First-principles data

When ZnSe (F-43m) with Br on 6.25% of the Se sites (1.4×10²¹ cm⁻³) (periodic array of neutral dopants, at the undoped r2SCAN lattice, no spin-orbit coupling) is calculated with r2SCAN (remark: not checked against measurements; the sampled k-points may miss some valleys), the Fermi energy above the conduction band edge for jellium doping of the pure host to the same electron density is 1.354 eV.